DFT results

crystal; symmetry; system; theory; remark; result
Ta(110) (clean surface); -; ordered monolayer of the carboxylic acid C13H26O2 (R-COOH → RCOO* + ½ H2, R = dodecyl); optB88-vdW on rev-vdW-DF2 geometries; "not checked against measurements; a small difference, which magnifies errors; at one density or more, a carboxylate has bent over, and binds through its carbon too"; "reaction energy per added molecule (on going from 3.72 to 4.35 per nm², negative if favourable) -4.1 eV; reaction energy per added molecule (on going from 4.35 to 5.21 per nm², negative if favourable) -1.2 eV"
monoclinic HfO2(-111) with hydroxyl coverages of 2.3 OH/nm² (terminal) and 2.3 OH/nm² (bridging); -; reaction OH* + aniline → NHPh* + H2O (surface group's replacement), 1.31 nm² cell; RPBE//r2SCAN+rVV10; "not checked against measurements; a higher saddle may lie on the way; the barrier may be largely the molecule's release from another site"; "activation barrier (from the adsorbed state) 0.92 eV; transition-state energy (relative to the separated reactants) 0.53 eV; reverse barrier (from the adsorbed products) 0.26 eV; overall barrier (largest rise from any state to a later one, desorption included) 1.13 eV"
m-Hf0.5Zr0.5O2 (space group P21/c) with substitutional Al at 6.25% and Sc at 6.25% of cation sites plus charge-compensating vacancies at 3.12% of O sites; -; stress-free, one quasi-random Hf14Zr14Al2Sc2O62 cell; DFT-r2SCAN; not checked against measurements; mean optical permittivity 4.57
single interstitial Mo atom in a-Nb2O5; -; charge +4, Fermi level at mid-gap, mean over cells' lowest sites; r2SCAN+rVV10 on r2SCAN geometries; "not checked against measurements; a learned potential made the glass; charge or spin leaves the guest in some cells"; "solution energy (against bulk Mo) -3.71 eV; solution energy (against a free Mo atom) -9.69 eV"
gas-phase reaction SiMe3(NHSiMe3) + NH3 → SiMe2(NH2)(NHSiMe3) + CH4; -; -; transition-state theory on CCSD(T)//PBE0-D3(BJ); "not checked against measurements; the barrier from the reactants' complex may be much higher"; "log10 of the rate per molecule in s⁻¹ under 100 Pa of the co-reactant (200 °C) -21.1; log10 of the rate per molecule in s⁻¹ under 100 Pa of the co-reactant (300 °C) -17.1; log10 of the rate per molecule in s⁻¹ under 100 Pa of the co-reactant (400 °C) -14.2"
reaction Al(EtCp)Cl2* → AlCl2* + (EtCp)* on Al/Ir-terminated IrAl(110); -; -; harmonic transition-state theory on rev-vdW-DF2; this method missed its lab check on barriers; "log10 of the forward rate constant in s⁻¹ (200 °C) 7.2; log10 of the forward rate constant in s⁻¹ (300 °C) 8.4; log10 of the forward rate constant in s⁻¹ (400 °C) 9.3; log10 of the backward rate constant in s⁻¹ (300 °C, per site at unit coverages) 7.1; log10 of the reaction probability per collision from the gas (300 °C) 0.0"
the reaction HCHO* → CH2* + O* on Co/Si-terminated CoSi(100); -; -; RPBE//rev-vdW-DF2; -; "activation barrier from the adsorbed reactant 0.57 eV; energy of the transition state relative to the gas-phase reactant -0.24 eV"
Nb3Cl7; Cmce, No. 64; -; rev-vdW-DF2; not checked against measurements; energy of formation -1.45 eV/atom
a stack of amorphous HfO2 between TaN(001) electrodes with 4.8 more O per nm²; -; -; LAK; one small model of the interface; number of Bader electrons gained by the electrode per interface area -5.89 per nm²
a-Si3N4 surface bearing 4.3 NH2 groups and 4.3 NH groups per nm²; -; "reaction Mo(CO)6 → MoC6O6(NH2)* (in which the surface's Si-N bond parts, with what it took from the surface in brackets) at a full inhibitor layer of 1,2,4-triazole (bound by triazole + NH2* → C2H2N3* + NH3; 3.4 per nm²), less one molecule per cell,, 1.16 nm² cell"; ωB97M-V//r2SCAN+rVV10; "not checked against measurements; its edge-sharing tetrahedra may be unusually reactive; one patch of a glass that a learned potential made; the slab has a lower form"; "transition-state energy (relative to the separated reactants) 1.46 eV; activation barrier (from the adsorbed state) 2.25 eV; shift of the transition-state energy by the inhibitor (inhibited less uninhibited surface, each at its best site) 0.29 eV; reaction energy (from the separated reactants to the adsorbed products) -0.23 eV"
a-Al2O3 slab with 7.2 surface OH per nm²; -; "reaction Mo(CO)6 → Mo(CO)5* + CO at a full inhibitor layer of hexafluoroacetylacetone (enol) (bound by Hhfac + OH* → C5HO2F6* + H2O; 2.7 per nm²), less one molecule per cell,, 1.11 nm² cell, gas at 10 Pa"; transition-state theory on rev-vdW-DF2//r2SCAN+rVV10; "not checked against measurements; an unconfirmed saddle; one patch of a glass that a learned potential made; the slab has a lower form; with estimated vibrations"; log10 of the rate constant of the reaction from the adsorbed state in s⁻¹ (250 °C) -8.1
cubic ZnSe; -; cobalt interstitial defect; r2SCAN with HSE06 band edges; "a lower state may be missing; less sure for a partly filled d or f shell; the host's gap may be too narrow"; "transition level above valence band (+2/+1) 0.42 eV; transition level below conduction band (+2/+1) 2.00 eV"
tmm adsorbed on Si-terminated tetragonal MoSi2(112); -; tmm: trimethylenemethane; rev-vdW-DF2; this method missed its lab check; formation energy (against CH4(g) and H2(g)) 2.74 eV
amorphous SiO2 surface with OH at an areal density of 4.1 nm⁻²; -; "C atom (in C7H20NSi, which has no bond to the surface; bonded to 3 H and C; one of 2 alike) of reacted SiMe3(NEt2) (turned into C7H20NSi (with H from the slab, with no bond to the surface)), coverage 0.69 per nm²"; r2SCAN ΔSCF on r2SCAN+rVV10 geometries; "its lab check passed, but had no case like this; one small patch, and a learned potential made the glass; the surface is metastable, as it has a lower form; other products may be lower"; core-level C 1s binding energy (from the vacuum level of the adsorbate-free surface, calibrated to one measured line) 291.05 eV
Mo(110) (clean surface); -; ordered monolayer of the sulfonic acid C8H18O3S (R-SO3H → RSO3* + ½ H2, R = octyl), 4.09 molecules per nm², 2 per cell; BEEF-vdW on rev-vdW-DF2 geometries; not checked against measurements; "reaction energy per molecule (from the uncoated surface and the gas, negative if favourable) -2.68 eV; work function of the uncoated surface 4.79 eV"
CH2NHCHC(ads) → CHNHCHC(ads) + H(ads) on the Ni(111) surface; -; -; harmonic transition-state theory on RPBE//rev-vdW-DF2; -; "log10 of the forward rate constant in s⁻¹ (200 °C) 8.6; log10 of the forward rate constant in s⁻¹ (300 °C) 9.4; log10 of the forward rate constant in s⁻¹ (400 °C) 9.9; log10 of the backward rate constant in s⁻¹ (300 °C, per site at unit coverages) 8.1"
CH2CC adsorbed on Si-terminated IrSi(011) (axes b < a < c); -; -; rev-vdW-DF2; -; "net Bader charge on the adsorbate -1.57 e; work function change on adsorption (one adsorbate per 1.57 nm²) -0.15 eV; highest harmonic wavenumber of the adsorbate 3130 cm-1"
gaseous CH2ClCH2Cl; -; name: 1,2-dichloroethane; B2GP-PLYP-D3(BJ)//ωB97X-D3(BJ); -; "vertical ionization energy 11.04 eV; adiabatic ionization energy 10.55 eV"
Ir_5 cluster on the clean RuO2(110) surface; -; lowest form found, unreacted with the surface; DFT-PBEsol; "the same calculation in r2SCAN+rVV10 missed its lab check; rests on an intact structure that is metastable against reacting with the surface; the slab's magnetism may be an artefact"; "binding energy per atom against isolated adatoms (positive if bound) 1.80 eV; energy to detach one atom as an isolated adatom 2.56 eV; energy to split into adsorbed clusters of 3 and 2 atoms 3.99 eV"
LaF3(0001); -; reaction La(CH3COO)2* + F* → La vacancy + LaF(CH3COO)2(g) at a top La atom (originally bonded to 9 F), 1.33 nm² cell; RPBE//r2SCAN+rVV10; not checked against measurements; desorption energy of the etch product 2.13 eV
polar orthorhombic ZrO2 containing Sn on 6.25% of cation sites and uncompensated V_O on 3.12% of O sites; -; stress-free, one quasi-random Zr30Sn2O62 cell; DFT (LDA); not checked against measurements; "lattice constant a 5.232 Å; lattice constant b 5.001 Å; lattice constant c 5.049 Å"
reaction 3 IrCp(CO)2(g) + 10 SiH3Cl(g) → Ir3Si5(s) + 3 CpH(g) + 5 SiCl2(g) + 6 CO(g) + 27/2 H2(g); -; -; RPBE//rev-vdW-DF2; this method missed its lab check, putting depositions too far uphill; "electronic reaction energy 5.30 eV; reaction free energy with each gas at 1 bar (200 °C) -4.08 eV; reaction free energy with each gas at 1 bar (300 °C) -5.85 eV; reaction free energy with each gas at 1 bar (400 °C) -7.63 eV"
a-ZrO2/a-Al2O3 stack; -; "O atom (bonded to 4 Al at 1.85 to 1.91 Å; 4.5 Å from the defect's centre; 3.5 Å into the amorphous Al2O3 from the interface) at an O vacancy (charge +2; 5.2 Å into the amorphous Al2O3 from the interface) in a stack"; HSE06 ΔSCF; "atoms' shifts narrowly missed their lab check; one small model of the interface; includes a wider rearrangement of the stack"; core-level O 1s binding-energy shift (relative to the same atom without the defect) 1.95 eV
3C-SiC; F-43m; Rh on Si's site, charge +1, no free-carrier scattering; HSE06 (partly with r2SCAN force constants) + T-matrix and Boltzmann transport; "the same calculation in r2SCAN missed its lab check on dopants that give free carriers; the defect's scattering is probably a little low; may not be converged in the phonon mesh; from a small supercell, whose images affect the defect strongly"; "lattice thermal conductivity at 300 K (1e17 defects/cm³) 536 W/(m K); lattice thermal conductivity at 300 K (1e18 defects/cm³) 506 W/(m K); lattice thermal conductivity at 300 K (1e19 defects/cm³) 405 W/(m K); lattice thermal conductivity at 300 K (1e20 defects/cm³) 221 W/(m K)"